GGA-PBEsol gives L12 Ag3Au in Pm-3m a formation energy from the elements of -0.04 eV/atom. GGA-PBE predicts that TaSiC<sub>2</sub> in P6<sub>3</sub>mc, #186 (remark: doubtful: it includes the strain energy of another functional's geometry) has a formation energy from the elements of 0.07 eV/atom.